RuF* on N-precovered Ru(0001), 5.9 N nm⁻², simulation cell of 1.02 nm² in the surface plane by rev-vdW-DF2 => nearest-neighbour distance from adsorbate Ru to surface Ru 2.70 Å, Ru–F bond length in the adsorbate 1.87 Å